First-principles data

TM predicts that the (100) surface of RbMgSb (space group P4/nmm) (12.1 Å film) has a theoretical band-gap energy of 0.91 eV.
hybrid DFT (HSE06) predicts that the (110) surface plane of Ti$_{2}$RuRh (space group Fm$\bar{3}$m) (d$_{slab}$ = 8.6 Å) has a theoretical band-gap energy of 0.00 eV.
HSEsol+SOC gives a (100)-oriented film of W$_{5}$Mo$_{4}$ (t ≈ 9 Å, outermost W atoms replaced with Ta) a theoretical band-gap energy of 0.00 eV.
r2SCAN+D3(BJ) gives Hf$_{2}$TiTaS$_{2}$Te$_{5}$Se (space group Pm) a theoretical band-gap energy of 0.00 eV.